First-principles data

Al$_{2}$As$_{3}$BiIn$_{2}$ (Pm, no. 6) by r²SCAN → bulk modulus 58 GPa
ordered Ta$_{0.75}$Nb$_{0.25}$C (C2/m, no. 12) by PET-OMAD-S (machine-learned potential) → bulk modulus 300 GPa